Calculated properties

At the PBEsol level, hydrogen atoms inserted at random interstitial positions in hexagonal Ti (P63/mmc) (N_defects/N_sites = 6.2/100) shows a typical spacing from one hydrogen atom to the closest other hydrogen atom of 3.04 Å, a typical nearest-neighbor distance from H to Ti of 2.04 Å and a typical spacing from one titanium atom to the closest other titanium atom of 2.82 Å.